- orthorhombic Sc2Zn3Si (Fmmm), neutral Va(Zn) center (site 2 of 2), 36-atom supercell, referenced to the pure elements: vdW-DF2 (remark: doubtful: it includes the strain energy of another functional's geometry) defect formation energy 0.47 eV
- tetragonal HfNiGe2 (100) (P4/nmm), t_film = 7.6 Å: DFT-HSE06 work function 4.22 eV
- rhombohedral PtPdNi2 (11-20) (R3m), t_film = 4.0 Å: DFT-PBEsol work function 4.91 eV
- rhombohedral TaNb2WC4 (11-20) (R3m), t_film = 6.3 Å: r2SCAN+SOC density of states within about 0.2 eV of the Fermi level 0.437 states/eV per atom
- In4AlN2As3 (Cm): vdW-DF-cx density of states within about 0.4 eV of the Fermi level 0.121 states/eV per atom
- tetragonal magnesium germanium phosphide (I-42d), As(Ge) center, substitution level 1/8: MACE-MPA-0+D3(BJ) (machine-learned potential) substitution energy 0.80 eV
- orthorhombic MoRuAl4 (010) (Cmmm), t_film = 12.7 Å: DFT-r2SCAN work function 3.86 eV
- InGa3Se4Te2 (Cm), neutral F interstitial, 30-atom cell, from the pure elements: OFR2 (remark: doubtful: it includes the strain energy of another functional's geometry) defect formation energy -1.97 eV
- orthorhombic Pd7InGe2 (Fmmm), As(Ge) center, substitution level 1/6: DFT-r2SCAN density of states within about 0.4 eV of the Fermi level 0.317 states/eV per atom
- trigonal ZrSn2S6 (P-31m): HSE06+D3 lattice constant a 6.349 Å, lattice constant c 6.119 Å, density 4.050 g/cm³, mean distance to the nearest neighbour 2.559 Å, mean spacing of the layers 6.119 Å
- tetragonal Fr3LuF6 (I4/m), neutral Va(Fr) center (6-fold site), calculated in a cell of 30 atoms: RS-DDH net spin moment of the cell 1 μB
- rhombohedral WSn3S4Se4 (R3m): MS-B86bl density of states within about 0.4 eV of the Fermi level 0.414 states/eV per atom